## amorphous-phase Ga$_2$O$_3$, Ga atom (bonded to 4 O and 1 H; to 5 O without the defect; 1.73 Å from the defect) at an O vacancy holding one H (charge +1; as H on metal; the missing O was bonded to 3 Ga; nearest metals Ga at 1.7 Å, Ga at 1.8 Å, Ga at 2.4 Å, Ga at 3.0 Å and Ga at 3.1 Å)
r²SCAN results
remark: not checked against measurements; a learned potential made the glass; includes a lasting rearrangement of the glass; without the cell's charged background, about 0.2 eV higher per unit of positive charge; with the core hole its sign may differ
initial-state ΔBE(Ga 1s) vs. the Ga mean in the defect-free film: -0.13 eV
initial-state chemical shift of the Ga 1s XPS binding energy from the same atom's defect-free value: 0.33 eV

## zinc at the Σ9 (221)[1$\bar{1}$0] symmetric tilt grain boundary in bcc molybdenum, 1 solute atom per 0.89 nm²
RPBE results
remark: only its sign in r2SCAN was checked against measurements
Rice-Wang embrittlement energy per solute atom, signed negative for embrittlers and positive for cohesion enhancers, solute at its lowest-energy site on either fracture surface: -0.79 eV

## methylated amorphous SiO$_2$ with 2.8 Si-CH$_3$/nm² and 1.4 OH/nm² (model of SiOCH), reaction O-H* + RuCpEt(CO)2 → O-RuEt(CO)2* + CpH (RuCpEt(CO)2 = dicarbonyl(cyclopentadienyl)(ethyl)ruthenium) at a full inhibitor layer of (dimethylamino)trimethylsilane (bound by SiMe3(NMe2) + H* → SiC3H9* + C2H7N; 0.7 per nm²), 1.45 nm² supercell, gas pressure 10 Pa
transition-state theory on rev-vdW-DF2//r2SCAN+rVV10 results
remark: not checked against measurements; one patch of a glass that a learned potential made; the slab may have a lower form; with estimated vibrations
Arrhenius activation energy for reaction from the adsorbed state (250 °C): 1.55 eV
log10 of the surface reaction rate constant relative to the adsorbed state, k in s⁻¹, T = 250 °C: -2.5
log10 k$_r$ (reverse reaction, k$_r$ in s⁻¹) at 250 °C: 10.2
−k$_B$ d ln k$_{des}$/d(1/T) of the gaseous product at 250 °C: 0.70 eV
log10 k in s⁻¹ for the product desorption step at 250 °C: 10.7
log10 of the reaction probability per surface collision at 250 °C: -16.2

## amorphous-phase InGaZnO$_4$, O atom (neighbours Ga at 1.90 Å (which has 5 O), In at 2.09 Å (6 O), In at 2.10 Å (5 O); 2.55 Å from the defect) at an O vacancy (charge +2; the missing O was bonded to 2 In and 1 Zn; nearest metals Zn at 2.1 Å, In at 2.2 Å, In at 2.4 Å, Ga at 3.1 Å and Ga at 3.4 Å), broadening of 1 eV, energy axis shifted so the ZnO peak matches experiment
r2SCAN with a full core hole results
remark: such values missed their lab check; a learned potential made the glass
oxygen K-edge photoabsorption onset (defined by σ reaching 0.25 Mb): 531.54 eV
absorption-weighted mean photon energy ⟨E⟩ at the O K edge from 528 to 548 eV: 538.25 eV
position of the 1st of 2 absorption peaks at the O K edge: 532.8 eV
hν at the 2nd of 2 O K-edge absorption maxima: 537.2 eV

## the gas-phase dissociative ionization e⁻ + SiCl2I2 → SiClI2⁺ + Cl + 2 e⁻
ωB97M-V//ωB97X-D3(BJ) results
remark: not checked against measurements
0 K thermochemical threshold energy: 11.84 eV

## surface reaction AlH(CH$_3$)$_2$Cl_ads → Al(CH$_3$)$_2$Cl_ads + H_ads on IrAl(110), Al/Ir termination
harmonic transition-state theory on optB88-vdW//rev-vdW-DF2 results
remark: the same calculation in rev-vdW-DF2 missed its lab check on barriers
log10 k$_b$ (s⁻¹ per site, unit coverages) at 300 °C: 10.7

## a free-standing (111) film of 5 cation layers cut from polar orthorhombic (Pca21) ZrO2, polar axis c, with 1 × (O replaced by 2 F) on each face per 46 Å² cell
one-shot HSE06 on r2SCAN+rVV10 orbitals and geometries results
remark: not checked against measurements
E(parent bulk) − E(monoclinic P21/c bulk): 62.4 meV per cation

## NiSi (MnP-type), (110) twin boundary, Sn on Ni site, most favorable segregation site, 1 solute per 0.68 nm²
r²SCAN results
nearest Si neighbour distance from the Sn solute: 2.55 angstrom
nearest Ni neighbour distance from the Sn solute: 2.66 angstrom
Bader partial charge of the Sn impurity atom: 0.38 e
atomic volume of the Sn solute (Voronoi): 14.6 Å^3

## amorphous phase of In-Ga-Zn-O with 2:2:1 cation stoichiometry, metal with a share of the trapped electrons at interstitial H (charge -1; with two electrons trapped on metals)
HSE06 ΔSCF on r2SCAN geometries results
remark: not checked against measurements; a learned potential made the glass; some sites may ionize in a larger cell; some sites aren't minima in HSE06; some sites include a lasting rearrangement of the glass; most sites are probably less stable than at charge +1
1σ of the Ga 2p CLS (N = 10 sites with Ga as that atom): 0.12 eV
1σ of the In 3d CLS (N = 39 sites with In as that atom): 0.26 eV
1σ of the Zn 2p CLS (N = 6 sites with Zn as that atom): 0.07 eV

## CHCCHCC/Ru(0001) adsorption system
rev-vdW-DF2 results
total net Bader charge summed over the adsorbate atoms: -1.15 e
change in work function due to adsorption of one adsorbate per 1.02 nm²: -0.50 eV
highest harmonic wavenumber of the adsorbate: 3041 cm^-1

## Si(100)-(2×1) passivated with one H per dimer atom (two per dimer), etch step (*Si)2(*SiH)SiH + H2O2(g) → (*Si)2SiH(OH) + *SiH(OH) (H2O2 breaking the Si-Si dimer bond), cell area 1.18 nm²
r2SCAN+rVV10 results
remark: other bonds change too
zero-point vibrational energy correction to the reaction energy, separated reactants to product: 0.05 eV

## aqueous-phase attack of the HF₂⁻ ion that cleaves the Si–N bond of SiF₃-NHSi(OH)₃ (a cluster representing silicon nitride), 3 extra explicit H2O, [etchant] = 1 M, associative pathway
ωB97M-V/C-PCM//B3LYP-D4 results
remark: this method missed its lab check
relative Gibbs energy of the pre-reactive complex (25 °C, separated reactants as zero): 9.1 kJ mol⁻¹
ΔG(INT1, adduct) at 25 °C relative to separated reactants: -23.6 kJ mol⁻¹
Gibbs free energy of the second transition state (H transfer) relative to the separated reactants at 25 °C: 6.1 kJ mol⁻¹
Gibbs free energy change from the separated reactants to the second intermediate, an adduct, at 25 °C: -21.1 kJ mol⁻¹
ΔG‡ for Si-O bond formation via TS3 measured from the separated reactants at 25 °C: -10.2 kJ mol⁻¹
free energy of adduct intermediate IM3 with respect to the isolated reactants at 25 °C: -59.5 kJ mol⁻¹

## reaction Ru(chd)(CO)3* → Ru(chd)(CO)2* + CO* on Ru/Si-terminated CsCl-type RuSi(110), chd: 1,3-cyclohexadiene
harmonic transition-state theory on rev-vdW-DF2 results
remark: this method missed its lab check on barriers; DFT didn't follow the whole path; the saddle is mainly another motion than the bond's breaking
log10 of the forward rate constant in s⁻¹ at 200 °C: 9.2
log10 of the forward rate constant in s⁻¹ at 300 °C: 9.7
log10 of the forward rate constant in s⁻¹ at 400 °C: 10.0
log10 k$_b$ (s⁻¹ per site, unit coverages) at 300 °C: -10.1
log₁₀ of the surface reaction probability per collision from the gas phase at 300 °C: -2.6

## zinc monoxide, complex formed by an oxygen vacancy defect and an oxygen vacancy defect (Vac$_{\mathrm{O}}$–Vac$_{\mathrm{O}}$), charge +1, spin 1/2, about C1 symmetry, nucleus: Zn with 3 O at 1.93 Å, 3.3 Å from the atom with the most spin
r2SCAN on HSE06 geometries results
remark: this charge is never the stable one; the isotropic part lacks core polarization
⁶⁷Zn Fermi contact parameter a: 65.0 MHz
Zn-67 anisotropic HFCC A$_{dip}$ (A∥ = A$_{iso}$ + 2A_dip): 5.62 MHz

## Gd-doped wurtzite GaN with Gd on 8.33% of cation sites, (0001) film, -2% biaxial strain, Ga$_{44}$Gd$_4$N$_{48}$ SQS cell, homogeneous polarization switching via the h-BN-like structure
HSE06 on r2SCAN+rVV10 geometries results
remark: not checked against measurements
polarisation switching barrier: 576.9 meV per formula unit

## 4H-carborundum, silver in an interstitial position (Ag$_{\mathrm{i}}$), total magnetic moment 0 μB for q = +1 and 1 μB for q = 0
r²SCAN results
remark: one charge is never the lowest (negative U); this method missed its lab check
trap level E$_t$ − E$_v$ (0/+1): 1.92 eV
trap depth E$_c$ − E$_t$ (0/+1): 0.69 eV